Simulation summary

1. In2SnSe in I-42d: r2SCAN formation energy -0.31 eV/atom
2. Zr2Au3 in P4/nmm: HSE06 formation energy -0.61 eV/atom
3. ZnCd4S4Te in I-4: MACE-MPA-0 (machine-learned potential) formation energy -0.61 eV/atom
4. In5Al2As4Bi3 in R3m: r2SCAN+D3(BJ) formation energy -0.19 eV/atom
5. Ag5BiF8 in C2/m: r2SCAN+SOC (remark: doubtful: it includes the strain energy of another functional's geometry) formation energy -1.46 eV/atom
6. K2H2S in C2/c: PBEsol formation energy -0.66 eV/atom
7. NaIF2 in P63/mmc: PBEsol+D3(BJ) formation energy -1.98 eV/atom
8. In2NBi in P4/nmm: r2SCAN formation energy 0.25 eV/atom
9. SrZnTeO5 in C2/c: r2SCAN formation energy -1.90 eV/atom
10. SrZnP in C2/m: HSE06 formation energy -0.83 eV/atom
11. AgZrPO5 in C2/c: r2SCAN+D3(BJ) (remark: doubtful: it includes the strain energy of another functional's geometry) formation energy -2.54 eV/atom
12. RuTeF in P3m1: rVV10 formation energy -0.58 eV/atom